Calculations on AuNbF10 [P-1] with r²SCAN+rVV10 yield a calculated energy gap of 2.3 eV.
Calculations on MgNi2Al9 [I41/amd, #141] with r2SCAN yield a N_3d(EF) of Ni in states/(eV·Ni atom) of 0.24 and a N_3p(EF) of Al in states/(eV·Al atom) of 0.16.
With r²SCAN+rVV10, we obtain for KNaTl2Br8 [I-4] an electron DOS mass mde of 0.45 m₀, a CB effective density of states at 300 K of 7.6e+18 cm⁻³, an energy of the next conduction band above the lowest one of 0.92 eV, an effective mass of holes of 3.8 m₀, a m*_DOS,h of 8.2 m₀ and a NV (300 K) of 5.9e+20 cm⁻³.
Calculations on Ti5CN4 [Immm, #71] with r2SCAN yield a stiffness matrix element C44 of 190 GPa, a stiffness matrix element C55 of 231 GPa and a stiffness matrix element C66 of 192 GPa.
With r2SCAN, we obtain for Sr3HoRhO6 [R-3c, #167] a splitting of the top two valence bands of 0.00 eV.
Calculations on Pd5AuIn6 [Cmmm] with r2SCAN yield a Re(ε) at 633 nm of -6.3 and an optical dielectric constant (imaginary part, 633 nm) of 12.
With r²SCAN+rVV10, we obtain for Ag2GeBr4 [Fdd2, #43] an electron DOS mass mde of 0.66 m₀, a CB effective density of states at 300 K of 1.3e+19 cm⁻³, an energy of the next conduction band above the lowest one of 0.26 eV, an effective mass of holes of 1.9 m₀, a m*_DOS,h of 2.8 m₀ and a NV (300 K) of 1.2e+20 cm⁻³.
Calculations on Bi2O3 [R-3c] with r2SCAN yield a mn* parallel to the (001) plane of 0.86 m₀ and a c-axis electron effective mass of 1.0 m₀.
With r2SCAN, we obtain for ordered In0.75Ga0.25 [Pmmn, #59] an interband ε2 at 0.5 eV of 153, an interband ε2 at 0.75 eV of 118, an interband ε2 at 1 eV of 87, an interband ε2 at 1.25 eV of 60, an interband ε2 at 1.5 eV of 42 and an interband ε2 at 2 eV of 21.
With r²SCAN+rVV10, we obtain for La4N2TeSe2 [C2/m, #12] an average Bader charge of La of 1.81 e, an average Bader charge of N of -1.66 e, an average Bader charge of Te of -1.24 e and an average Bader charge of Se of -1.33 e.
With r2SCAN, we obtain for Sr4Mg3Pd2 [C2/m] a calculated energy gap of 0.0 eV.
Calculations on SrMgIr2Ga2 [P-3m1, #164] with r2SCAN yield a mean Sr Bader volume of 19.7 Å^3, a mean Mg Bader volume of 5.3 Å^3, a mean Ir Bader volume of 28.7 Å^3 and a mean Ga Bader volume of 17.6 Å^3.
Calculations on CoSiF6·6H2O [P-1, #2] with r²SCAN+U+rVV10 yield a bulk modulus divided by modulus of rigidity of 1.53, a longitudinal sound velocity of 3.90 km s⁻¹, a shear sound velocity of 2.30 km s⁻¹, an average sound velocity of 2.55 km s⁻¹, a Debye temperature θD of 370 K and a κL,min of 1.1 W/m·K.
With r2SCAN, we obtain for SrPtIn4 [Cmcm, #63] an incompressibility of 61 GPa.
With r²SCAN+rVV10, we obtain for Au5Bi2Sb2 [C2/m, #12] a plasma frequency ωp of 4.92 eV, an RMS Fermi velocity of 7.76 ×10⁵ m/s, a ρ·λ of 16.8 ×10⁻¹⁶ Ω m², a lowest Drude plasma frequency of 4.16 eV, an ωp,max of 5.53 eV and a ρ0λ along the best axis of 13.4 ×10⁻¹⁶ Ω m².
With r2SCAN, we obtain for TiAl [I41/amd, #141] an avg. Im ε_inter for λ from 800 to 2500 nm of 36.